First-principles data

gas-phase reaction Mo(CO)5(PF3) → Mo(CO)5 + PF3 / a collision-limit estimate on ωB97M(2)//PBE0-D3(BJ) (remark: not checked against measurements) / log₁₀ of the upper-bound high-pressure-limit rate coefficient in s⁻¹ at 200 °C: 0.3 / log₁₀ of the upper-bound high-pressure-limit rate coefficient in s⁻¹ at 300 °C: 3.6 / log₁₀ of the upper-bound high-pressure-limit rate coefficient in s⁻¹ at 400 °C: 5.8
gas-phase reaction Co(MeCp)(cod) → Co(MeCp) + cod, cod: 1,5-cyclooctadiene / a collision-limit estimate on CCSD(T)//PBE0-D3(BJ) (remark: not checked against measurements; the program warned about an electronic state) / log₁₀ of the upper-bound high-pressure-limit rate coefficient in s⁻¹ at 200 °C: -15.7 / log₁₀ of the upper-bound high-pressure-limit rate coefficient in s⁻¹ at 300 °C: -9.2 / log₁₀ of the upper-bound high-pressure-limit rate coefficient in s⁻¹ at 400 °C: -4.7
gas-phase reaction MnCp(CO)2(CNMe) → MnCp(CO)(CNMe) + CO, CNMe: methyl isocyanide / a collision-limit estimate on ωB97M-V//PBE0-D3(BJ) (remark: not checked against measurements; unsure, as CCSD(T) disagrees) / log₁₀ of the upper-bound high-pressure-limit rate coefficient in s⁻¹ at 200 °C: 1.0
gas-phase reaction Cu(C5Me5)2 → Cu(C5Me5) + C5Me5 / a collision-limit estimate on r²SCAN-D4//PBE0-D3(BJ) (remark: not checked against measurements; the functionals disagree widely) / log₁₀ of the upper-bound high-pressure-limit rate coefficient in s⁻¹ at 200 °C: -9.5 / log₁₀ of the upper-bound high-pressure-limit rate coefficient in s⁻¹ at 300 °C: -4.5 / log₁₀ of the upper-bound high-pressure-limit rate coefficient in s⁻¹ at 400 °C: -1.0
gas-phase reaction VCl2 → VCl + Cl / a collision-limit estimate on CCSD(T)//PBE0-D3(BJ) (remark: not checked against measurements; the program warned about an electronic state; a large T1 diagnostic) / log₁₀ of the upper-bound high-pressure-limit rate coefficient in s⁻¹ at 200 °C: -36.0 / log₁₀ of the upper-bound high-pressure-limit rate coefficient in s⁻¹ at 300 °C: -26.8 / log₁₀ of the upper-bound high-pressure-limit rate coefficient in s⁻¹ at 400 °C: -20.3
gas-phase reaction TiCpH3 → TiCpH2 + H / a collision-limit estimate on r²SCAN-D4//PBE0-D3(BJ) (remark: not checked against measurements) / log₁₀ of the upper-bound high-pressure-limit rate coefficient in s⁻¹ at 200 °C: -10.5 / log₁₀ of the upper-bound high-pressure-limit rate coefficient in s⁻¹ at 300 °C: -5.7 / log₁₀ of the upper-bound high-pressure-limit rate coefficient in s⁻¹ at 400 °C: -2.3
gas-phase reaction InMe2(CF3) → InMe(CF3) + Me / a collision-limit estimate on ωB97M(2)//PBE0-D3(BJ) (remark: not checked against measurements) / log₁₀ of the upper-bound high-pressure-limit rate coefficient in s⁻¹ at 200 °C: -12.1 / log₁₀ of the upper-bound high-pressure-limit rate coefficient in s⁻¹ at 300 °C: -6.8 / log₁₀ of the upper-bound high-pressure-limit rate coefficient in s⁻¹ at 400 °C: -3.1
gas-phase reaction Zr(OMe)3(OiPr) → Zr(OMe)2(OiPr) + OMe / a collision-limit estimate on ωB97M-V//PBE0-D3(BJ) (remark: not checked against measurements) / log₁₀ of the upper-bound high-pressure-limit rate coefficient in s⁻¹ at 200 °C: -32.1
gas-phase reaction Hf(SiH3)(OMe)3 → Hf(OMe)3 + SiH3 / a collision-limit estimate on r²SCAN-D4//PBE0-D3(BJ) (remark: not checked against measurements) / log₁₀ of the upper-bound high-pressure-limit rate coefficient in s⁻¹ at 200 °C: -9.9 / log₁₀ of the upper-bound high-pressure-limit rate coefficient in s⁻¹ at 300 °C: -4.9 / log₁₀ of the upper-bound high-pressure-limit rate coefficient in s⁻¹ at 400 °C: -1.4
gas-phase reaction In(SiCl3)Cl2 → InCl2 + SiCl3 / a collision-limit estimate on ωB97M-V//PBE0-D3(BJ) (remark: not checked against measurements) / log₁₀ of the upper-bound high-pressure-limit rate coefficient in s⁻¹ at 200 °C: -8.4 / log₁₀ of the upper-bound high-pressure-limit rate coefficient in s⁻¹ at 400 °C: -0.2
gas-phase reaction LaCp2(NMe2) → LaCp2 + NMe2 / a collision-limit estimate on PBE0-D3(BJ) (remark: not checked against measurements) / log₁₀ of the upper-bound high-pressure-limit rate coefficient in s⁻¹ at 200 °C: -15.4 / log₁₀ of the upper-bound high-pressure-limit rate coefficient in s⁻¹ at 300 °C: -9.2 / log₁₀ of the upper-bound high-pressure-limit rate coefficient in s⁻¹ at 400 °C: -4.8
gas-phase reaction W(CO)5(NMe3) → W(CO)5 + NMe3 / a collision-limit estimate on r²SCAN-D4//PBE0-D3(BJ) (remark: not checked against measurements) / log₁₀ of the upper-bound high-pressure-limit rate coefficient in s⁻¹ at 200 °C: 2.4 / log₁₀ of the upper-bound high-pressure-limit rate coefficient in s⁻¹ at 300 °C: 5.2 / log₁₀ of the upper-bound high-pressure-limit rate coefficient in s⁻¹ at 400 °C: 7.2